Calculated properties

W2NbTa3C3 (P3m1, no. 156), P3m1 order with 0% unlike pairs by HSE06 -> electronic density of states near the Fermi level (within about 0.4 eV) 0.285 states/eV per atom
HfGa2MgN4 (P2/m, no. 10), on the lattice of MgSc2HfN4 by r2SCAN -> median energy of optical excitations 6.065 eV